Simulation summary

compound & space group & experimental value & method & remark & ΔH$_{f}$ [eV per atom] \\
\hline
hexagonal hafnium diboride & - & formation enthalpy = -329 kJ/mol (298 K) & optB88-vdW & - & -1.0 \\
CuCNS & P63mc & - & WC & doubtful: it includes the strain energy of another functional's geometry & 0.2 \\